First-principles data

At the HSE06 on r2SCAN geometries level, an O atom (bonded to 1 In and 2 Ga; 3.92 Å from the defect) at interstitial H (charge -1; as a hydroxyl; nearest metals Ga at 2.3 Å, In at 2.5 Å, In at 2.8 Å, In at 3.1 Å and In at 3.4 Å) in amorphous In-Ga oxide (In:Ga = 1:1) (remark: such values missed their lab check; a learned potential made the glass; metals trap two of the electrons, and in HSE06 such forms are almost never as stable as charge +1; includes a lasting rearrangement of the glass) shows a quadrupole coupling C_Q of ¹⁷O of 6.68 MHz.
According to LAK on r2SCAN geometries, an O atom (bonded to 1 In and 2 Ga; 3.99 Å from the defect) at interstitial H (charge -1; as H on metal; nearest metals Ga at 1.5 Å, Ga at 2.1 Å, In at 2.8 Å, Ga at 2.8 Å and In at 2.9 Å) in amorphous In-Ga oxide (In:Ga = 1:2) (remark: such values missed their lab check; a learned potential made the glass; usually not the lowest form at this charge) has a quadrupole coupling C_Q of ¹⁷O of -3.29 MHz.
According to LAK on r2SCAN geometries, an O atom (bonded to 1 In and 2 Ga; 2.70 Å from the defect) at interstitial H (charge -1; as a hydroxyl; nearest metals Ga at 2.5 Å, In at 2.6 Å, Ga at 2.7 Å, Ga at 3.0 Å and Ga at 3.1 Å) in amorphous indium-gallium oxide (1:5 In:Ga) (remark: such values missed their lab check; a learned potential made the glass; metals trap two of the electrons, and in HSE06 such forms are almost never as stable as charge +1) has a quadrupole coupling C_Q of ¹⁷O of 4.31 MHz.
According to r2SCAN meta-GGA, an O atom (bonded to 1 In, 1 Ga and 1 Zn; to 1 In, 1 Ga and 2 Zn without the defect; 1.64 Å from the defect) at interstitial H (charge -1; as a hydroxyl; nearest metals Zn at 2.2 Å, Zn at 2.4 Å, In at 2.8 Å, Ga at 2.9 Å and Zn at 3.1 Å) in a-InGaZnO4 (remark: such values missed their lab check; a learned potential made the glass; metals trap two of the electrons, and in HSE06 such forms are almost never as stable as charge +1; includes a lasting rearrangement of the glass) has a quadrupole coupling C_Q of ¹⁷O of -2.85 MHz and a field-gradient asymmetry η of 0.77.
At the HSE06 on r2SCAN geometries level, an O atom (bonded to 2 In and 1 Ga; to 3 In and 1 Ga without the defect; 3.48 Å from the defect) at an O vacancy (charge +2; the missing O was bonded to 2 In and 2 Zn; nearest metals In at 2.0 Å, Zn at 2.4 Å, In at 2.7 Å, Zn at 2.8 Å and In at 3.4 Å) in a-In–Ga–Zn–O with cation ratio In:Ga:Zn = 4:1:1 (remark: such values missed their lab check; a learned potential made the glass; includes a lasting rearrangement of the glass) shows a quadrupole coupling C_Q of ¹⁷O of 5.67 MHz.
At the HSE06 on r2SCAN geometries level, an O atom (bonded to 2 Ga and 1 Zn; 2.86 Å from the defect) at an O vacancy holding two H (charge +2; as one H on metal and a hydroxyl; the missing O was bonded to 1 Ga and 3 Zn; nearest metals Ga at 1.7 Å, Zn at 2.0 Å, Zn at 2.1 Å, Zn at 2.4 Å and Ga at 3.3 Å) in a-In–Ga–Zn–O with cation ratio In:Ga:Zn = 1:3:6 (remark: such values missed their lab check; a learned potential made the glass; includes a lasting rearrangement of the glass) shows a quadrupole coupling C_Q of ¹⁷O of 5.09 MHz.
According to HSE06 on r2SCAN geometries, an O atom (bonded to 2 In and 1 Ga; 3.67 Å from the defect) at interstitial H (charge -1; as a hydroxyl; nearest metals Ga at 2.4 Å, Zn at 2.5 Å, Zn at 2.5 Å, In at 2.6 Å and Ga at 2.8 Å) in a-In–Ga–Zn–O with cation ratio In:Ga:Zn = 1:2:1 (remark: such values missed their lab check; a learned potential made the glass; metals trap two of the electrons, and in HSE06 such forms are almost never as stable as charge +1) has a quadrupole coupling C_Q of ¹⁷O of 5.67 MHz.
At the LAK on r2SCAN geometries level, an O atom (bonded to 4 Zn; 3.17 Å from the defect) at interstitial H (charge -1; as a hydroxyl; nearest metals Zn at 2.4 Å, Zn at 2.4 Å, Zn at 2.6 Å, Zn at 2.6 Å and Zn at 3.3 Å) in amorphous gallium-zinc oxide (1:5 Ga:Zn) (remark: such values missed their lab check; a learned potential made the glass; it may ionize in a larger cell; metals trap two of the electrons, and in HSE06 such forms are almost never as stable as charge +1; includes a lasting rearrangement of the glass) shows a quadrupole coupling C_Q of ¹⁷O of 2.76 MHz.